Simulation summary

Compound & Space group & System & Functional & Remark & Energy change of the overall reaction per etched atom [eV] \\
\hline
fluorinated hexagonal wurtzite (P6_3mc) ZnO(10-10) with 11.9 F/nm² & - & reaction Zn* + 2 F* + NMe3(g) → Zn vacancy + ZnF2(NMe3)(g) at a top Zn atom (originally bonded to 4 F and 1 O), lateral cell area of 1.34 nm² & r²SCAN+rVV10 & not checked against measurements; the surface is metastable, as it has a lower form & 1.61 \\
fluorinated (110)-oriented rutile SnO2 with a surface fluorine concentration of 9.3 atoms nm⁻² & - & reaction Sn* + 4 F* + 4 Al(CH3)3(g) → Sn vacancy + Sn(CH3)4(g) + 4 AlF(CH3)2(g) at a top Sn atom (originally bonded to 5 O and 1 F), lateral cell area of 1.29 nm² & rev-vdW-DF2//r²SCAN+rVV10 & r2SCAN+rVV10 missed its lab check on which materials etch; sensitive to the slab's thickness; the last uptake includes an O atom's return to its site & -0.69 \\
α-AlF3(01-12) with one extra AlF3 formula unit & - & reaction Al* + 3 F* + 3 HBr(g) → AlBr3(g) + 3 HF(g) at the added Al atom (originally bonded to 5 F), lateral cell area of 1.92 nm² & HSE06-D3(BJ)//r²SCAN+rVV10 & r2SCAN+rVV10 missed its lab check on which materials etch & 3.58 \\
bulk LaF3 & P-3c1 & etch reaction LaF3(s) + 3 CH3OH(g) → La(OCH3)3(g) + 3 HF(g) & ωB97M-V//r²SCAN+rVV10 & only r2SCAN+rVV10 has a lab check's verdict & 6.70 \\
β-ZrF4(100) with one added ZrF4 unit & - & reaction Zr* + 4 F* + 2 pyridine(g) → ZrF4(py)2(g) (py = pyridine) at the added Zr atom (originally bonded to 6 F), 1.54 nm² cell & rev-vdW-DF2//r²SCAN+rVV10 & not checked against measurements & -0.57 \\
bulk solid phase of LaCl3 & P63/m & etch reaction LaCl3(s) + NH3(g) → LaCl3(NH3)(g) & r²SCAN+rVV10 & - & 2.23 \\
(100) LiF & - & reaction Li* + F* + NMe3(g) → Li vacancy + LiF(NMe3)(g) at a top Li atom (originally bonded to 5 F), lateral cell area of 1.18 nm² & rev-vdW-DF2//r²SCAN+rVV10 & not checked against measurements & 2.97 \\
amorphous-phase ZrF4 & - & reaction Zr* + 4 F* + Hacac(g) → Zr vacancy + ZrF3(acac)(g) + HF(g) at a top Zr atom (originally bonded to 6 F), lateral cell area of 1.39 nm² & HSE06-D3(BJ)//r²SCAN+rVV10 & r2SCAN+rVV10 missed its lab check on which materials etch; one site of one small amorphous model & 2.50 \\
bulk solid phase of InF3 & R-3c & etch reaction InF3(s) + HCOOH(g) → InF2(HCOO)(g) + HF(g) & rev-vdW-DF2//r²SCAN+rVV10 & only r2SCAN+rVV10 has a lab check's verdict & 2.38 \\
bulk solid phase of ZnF2 & P42/mnm & etch reaction ZnF2(s) + TMEDA(g) → ZnF2(TMEDA)(g) (TMEDA = tetramethylethylenediamine) & RPBE//r²SCAN+rVV10 & only r2SCAN+rVV10 has a lab check's verdict & 0.19 \\
fluorinated bixbyite In2O3(111), with 3.4 F per nm² & - & reaction In* + 3 F* + 3 Hhfac(g) → In vacancy + In(hfac)3(g) + 3 HF(g) at a top In atom (originally bonded to 3 O and 3 F), 1.78 nm² cell & RPBE//r²SCAN+rVV10 & r2SCAN+rVV10 missed its lab check on which materials etch & 3.00 \\
bulk solid phase of Ga2O3 & C2/m & etch reaction 1/2 Ga2O3(s) + 3 HCl(g) + CO(g) → GaCl3(CO)(g) + 1.5 H2O(g) & HSE06-D3(BJ)//r²SCAN+rVV10 & only r2SCAN+rVV10 has a lab check's verdict & -0.47 \\
(10-14) NiCl2 & - & reaction Ni* + 2 Cl* + 2 CNCH3(g) → Ni vacancy + NiCl2(CNCH3)2(g) at a top Ni atom (originally bonded to 5 Cl), lateral cell area of 1.44 nm² & RPBE//r²SCAN+rVV10 & not checked against measurements; another spin state is close in energy & -0.99 \\
F-terminated m-HfO2(-111) (18.3 F nm⁻²) & - & reaction Hf* + 4 F* + 3 CH3COOH(g) → Hf vacancy + HfF(CH3COO)3(g) + 3 HF(g) at a top Hf atom (originally bonded to already come out onto the surface, 6.3 Å from its site, and has 6 F), 1.31 nm² supercell with the surface rebuilt & RPBE//r²SCAN+rVV10 & r2SCAN+rVV10 missed its lab check on which materials etch; the surface has many rebuilt forms, and lower ones may exist; the surface is metastable, as it has a lower form & 1.98 \\
amorphous-phase HfF4 & - & reaction Hf* + 4 F* + 2 Sn(acac)2(g) → Hf vacancy + HfF2(acac)2(g) + 2 SnF(acac)(g) at a top Hf atom (originally bonded to 6 F), lateral cell area of 1.39 nm² & ωB97M-V//r²SCAN+rVV10 & r2SCAN+rVV10 missed its lab check on which materials etch; one site of one small amorphous model & 2.00 \\
bulk solid phase of Al2O3 & R-3c & etch reaction 1/2 Al2O3(s) + 3 Hacnac(g) → Al(acnac)3(g) + 1.5 H2O(g) (acnac = 4-iminopent-2-en-2-olate) & rev-vdW-DF2//r²SCAN+rVV10 & only r2SCAN+rVV10 has a lab check's verdict & 0.47 \\